YSbSe in I4/mmm was studied in GGA-PBEsol, where its average volume per atom equals 24.6 Å^3/atom.
Within GGA-PBEsol, MnCo2Ge in Fm-3m (at 7.5 GPa) (remark: without LO-TO splitting) is found to have a highest Γ-point phonon frequency of 294 cm^-1.
Within mBEEF, Cr2Tl in No. 139 is found to have an average volume per atom of 14.6 Å^3/atom.
Lu2Tl2SSe3 in P3m1 was studied in r²SCAN, where its conduction-band effective mass equals 0.38 mₑ.
Li2CaMgBr5Cl in No. 1 was studied in GGA-PBEsol, where its isotropic aggregate VP equals 3.646 km s⁻¹, its shear sound speed (polycrystalline) equals 1.969 km s⁻¹ and its Debye temperature (elastic) equals 225.0 K.
ditantalum carbide in No. 166 was studied in HSE06, where its N(E) within ~0.2 eV of EF equals 0.460 states/eV per atom and its Fermi-surface average of vF equals 4.296 10⁵ m/s.
Within GGA-PBEsol, Zn2SSe in Cm is found to have a formation energy of -0.74 eV per atom.
LaSc2Cu in No. 99 was studied in r²SCAN, where its average volume per atom equals 24.3 Å^3/atom.
LaAuZnAl2 in No. 119 was studied in r²SCAN, where its intrinsic resistivity at 300 K equals 17.1 μΩ·cm.
KBe4As3 in No. 123 was studied in GGA-PBEsol (remark: without LO-TO splitting), where its highest Γ-point phonon frequency equals 556 cm^-1.
CaMg2N2 in P-3m1 (-1.5% uniaxial strain along [0001]) was studied in BLYP, where its average volume per atom equals 13.5 Å^3/atom.
Within r2SCAN+rVV10, Ti3Fe2Zn in No. 123 is found to have an average volume per atom of 13.4 Å^3/atom.